{"compound": "BaSnO₂", "space_group": "P2₁/c", "system": "(010) facet, top layer BaSnO, then O", "method": "r2SCAN", "theoretical surface band gap [eV]": 1.80}
{"compound": "Sr₄RhO₆", "space_group": "R-3c", "system": "(02-21) facet, top layer O (out of Sr₂O₂), then O and Sr₂Rh, from the bulk band edges", "method": "r2SCAN", "valence band maximum below the vacuum level [eV]": 3.6}